First-principles data

GdTi₂O₅ (space group Pbam) was studied in r2SCAN+U, where its formation energy from the elements equals -3.5 eV atom⁻¹.

Pt₂Zn₂Ga (space group P3̄m1) was studied in r2SCAN, where its bare Drude plasma energy equals 6.89 eV, its lowest of the three principal unscreened plasma energies equals 6.02 eV, its position of the lowest plasmon resonance equals 13.95 eV, its localized surface plasmon resonance quality factor −ε1/ε2 at 633 nm equals 0.92, its solar absorptance αs (opaque) equals 30 % and its visible light transmittance of a 10 nm film equals 38 %.

Within r2SCAN, BaZn2AlSn (space group I4mm) is found to have a number of electrons in occupied 5p states per Ba atom of 6.0, an occupied Ba 5p band centre relative to EF of -13.46 eV, a number of electrons in occupied 3d states per Zn atom of 10, an occupied Zn 3d band centre relative to EF of -7.36 eV, a number of electrons in occupied 3p states per Al atom of 3.0 and an occupied Al 3p band centre relative to EF of -2.36 eV.

Within r2SCAN, NiPS (space group P21/c) is found to have an average QTAIM charge of Ni of 0.48 e, an average QTAIM charge of P of 0.19 e and an average QTAIM charge of S of -0.67 e.

Within r2SCAN, Mg3NbRh4 (space group Pmmm) is found to have an interband contribution to ε2 at 0.5 eV of 44, an interband contribution to ε2 at 0.75 eV of 45, an interband contribution to ε2 at 1 eV of 33, an interband contribution to ε2 at 1.25 eV of 29, an interband contribution to ε2 at 1.5 eV of 30 and an interband contribution to ε2 at 2 eV of 24.

Zr₂CrZn₁₆ (space group R3m) was studied in r2SCAN, where its main component Vzz of the EFG tensor at Cr equals -0.69 ×10²¹ V/m², its chromium electric field gradient (EFG) asymmetry parameter equals 0.00, its abs(CQ) for Cr equals 2.52 MHz and its highest pure quadrupole resonance frequency of chromium equals 1.26 MHz.

MnSnSe₄ (space group P2/m) was studied in r2SCAN+rVV10, where its C44 equals 9.0 GPa, its C55 equals 6.5 GPa, its C66 equals 38.7 GPa, its C15 equals 0.7 GPa, its C25 equals -2.0 GPa and its C35 equals 0.5 GPa.

Within r2SCAN+SOC, BiCd₄O(BO₃)₃ (space group Cm) is found to have a r2SCAN+SOC band gap of 2.61 eV.

Within r2SCAN shifted to the HSE06 gap, strontium nitride fluoride (Sr₂NF) (space group R3m) is found to have a calculated blueshift of the absorption onset from the bandgap of 0.14 eV, an optical absorption edge at 10 μm⁻¹ (direct transitions only) of 3.25 eV, an α_dir(589 nm) of 0.00 per μm and a photovoltaic efficiency limit of a 0.5 μm film from direct optical transitions of 9.9 %.

YW₂Fe₁₀ (space group Immm) was studied in r2SCAN, where its net magnetization equals 1.8 μ_B/atom.

BaCu₃F₉ (space group Amm2) was studied in r2SCAN shifted to the HSE06 gap, where its refractive index along the a axis at 589 nm equals 2.24, its b-axis refractive index at 589 nm equals 0.06 and its refractive index at 589 nm for light polarized along c equals 1.41.

Within r2SCAN+rVV10, Sn₂TeSe₂ (space group Immm) is found to have a CIELAB lightness of 73, a redness (a*) of 0.00, a yellowness (b*) of 1 and a metric chroma C*ab of 1.